Simulation summary

- europium niobium oxide (Eu3NbO6) (space group P21/c), (0 0 1) facet, terminated by O over O and EuNb: r2SCAN meta-GGA work function 3.0 eV
- (1 1 4)-oriented Cu3SiO4 surface (space group I-42m), terminated by 2 O over CuSiO: r2SCAN meta-GGA work function 6.1 eV
- (1 1 0)-oriented C15 ScNi2 surface, terminated by Ni over ScNi: r2SCAN meta-GGA work function 4.2 eV
- LaMn7O12 (space group Im-3), (100) surface, ending in LaMn3O4 over 2 O: r2SCAN meta-GGA work function 2.6 eV
- (0001)-oriented C14 TiCr2 surface, terminated by Ti over Cr: r2SCAN meta-GGA work function 3.6 eV
- yttrium nickel boride (YNi4B) (space group P6/mmm), (0001) facet, terminated by 3 Ni over YB2: r2SCAN meta-GGA work function 4.9 eV
- Sc2RuAu (space group P4/mmm), (101) surface, ending in half a plane of Ru over Sc: r2SCAN meta-GGA work function 3.4 eV
- manganese niobium sulfide (MnNb3S6) (space group P6322), (10-10) facet, terminated by MnNb2S4 over MnNb2S4: r2SCAN meta-GGA work function 4.3 eV
- (1 1 0)-oriented intermetallic Ti6AuGa surface (space group Pm-3), terminated by half a plane of Ti over 2 Ti and AuGa: r2SCAN meta-GGA work function 3.8 eV
- YbIrIn5 (space group P4/mmm), (001) surface, ending in YbIn over 2 In: r2SCAN meta-GGA work function 3.6 eV
- (10-11)-oriented hexagonal Sc3In surface, terminated by 2 Sc over ScIn: r2SCAN meta-GGA work function 3.2 eV
- (0 0 1)-oriented intermetallic La2Au4Zn3Al surface (space group P-4m2), terminated by La over Au: r2SCAN meta-GGA work function 2.2 eV
- copper platinum sulfide (CuPt2S4) (space group P2/m), (0 1 0) facet, terminated by Cu2S2 over Pt: r2SCAN meta-GGA work function 5.9 eV
- (0 0 1)-oriented Y2Fe2Si2C surface (space group C2/m), terminated by YSi over Fe: r2SCAN meta-GGA work function 3.1 eV
- Cu3Si (space group Pmmn), (100) surface, ending in Cu3Si over Cu3Si: r2SCAN meta-GGA work function 4.9 eV
- (1 1 0)-oriented intermetallic TcAl6 surface (space group Cmcm), terminated by Al over 2 Al: r2SCAN meta-GGA work function 3.9 eV
- ScTiCu4 (space group P4/mmm), (100) surface, ending in TiCu2 over ScCu2: r2SCAN meta-GGA work function 4.1 eV
- Co3SnB (space group Pm-3m), (100) surface, ending in CoSn over Co2B: r2SCAN meta-GGA work function 4.4 eV
- Pr3RuI3 (space group P21/m), (100) surface, ending in I over I and Pr: r2SCAN+rVV10 work function 3.5 eV
- (1 3 1)-oriented Y3Ir2PdIn2Sn surface (space group Amm2), terminated by 0.5 Pd (out of PdIn) over 2 Ir: r2SCAN meta-GGA work function 3.8 eV
- EuRhSi3 (space group I4mm), (001) surface, ending in Eu over Si: r2SCAN meta-GGA work function 2.5 eV
- (0 0 1)-oriented intermetallic Rh3Ga5 surface (space group P-1), terminated by RhGa over RhGa: r2SCAN meta-GGA work function 4.6 eV
- Ca3ScAl8 (space group R3m), (0001) surface, ending in Ca over Al, Ca, 3 Al and Sc: r2SCAN meta-GGA work function 2.8 eV
- (1 0 0)-oriented intermetallic Cu7Ag surface (space group P4/mmm), terminated by half a plane of Cu over Cu3Ag: r2SCAN meta-GGA work function 4.4 eV